Calculated properties

Compound	Space group	Method	Bulk modulus [GPa]	expt.
PbMg4Ba2Sb3	P-4m2	PET-OMat-S (machine-learned potential)	35	-
Nb2LiNaBr12	Pc	PBE+D3(BJ)	13	-
hawleyite (CdS)	-	Stillinger-Weber (force field)	61	CdS (P63mc): bulk modulus 64.3 GPa
AsP	R3m	PET-OMAD-S+D3(BJ) (machine-learned potential)	78	-
Sn2Au7Rb3Cs	R3m	PET-OMat-S (machine-learned potential)	33	-
HfZrCl8	P2	LDA	27	-
SnSi	Imm2	PBEsol	51	-
InGaO3	R3c	r2SCAN	186	-
TiZn4SiO8	F-43m	PBEsol	188	-
TiHf2S3Se3	P3m1	MACE-MPA-0+D3(BJ) (machine-learned potential)	35	-
TaTe4	P4/mcc	PET-OMat-S (machine-learned potential)	31	-
Ga3Sc2AlP6	P31m	MACE-MPA-0 (machine-learned potential)	70	-
Zr2HfS6	C2/m	PET-OMat-S+D3(BJ) (machine-learned potential)	42	-
AlAgSb4O12	P2/m	SevenNet-l3i5 (machine-learned potential)	125	-
Ti3TaSi4	Pmmm	PET-OMat-S (machine-learned potential)	141	-
GaAlIn2O6	R3	MACE-MPA-0 (machine-learned potential)	180	-
SnSi2CGe2	P3m1	PBEsol	91	-
LuSc3Au4Sn4	P-43m	PET-OMAD-S (machine-learned potential)	93	-
WGeSi	I4mm	SevenNet-0 (machine-learned potential)	183	-
BaPbMoWO8	I-4	PET-OMAD-S (machine-learned potential)	65	-
Mo2NbTi	Imm2	MACE-MPA-0 (machine-learned potential)	207	-
In2GeSiO7	Cm	MACE-MPA-0 (machine-learned potential)	129	-
ZrHfSe2Te2	P2/m	PBE+D3(BJ)	31	-
Na4BrF3	Pm-3m	PBE	31	-
In5As4Sb	R3m	PET-OMAD-S (machine-learned potential)	49	-
beta-Sn3N4	-	PBEsol	115	Sn3N4 (γ, spinel, Fd-3m): bulk modulus 149 GPa (equation of state)
AlGa5Sb6	Pm	SevenNet-0 (machine-learned potential)	43	-
SnZnSc2O6	R3	PBEsol	169	-
Cu2Co	I4/mmm	MEAM (force field)	159	-
BiSb3Se2Te2S2	Cm	PET-OMAD-S+D3(BJ) (machine-learned potential)	42	-
TiZrHfGeO8	P2	PBEsol	188	-
Al4As3P	P-43m	LAK	78	-